Calculated properties

GaMn₇N (P4mm)
functional: r2SCAN meta-GGA
bulk modulus B: 89 GPa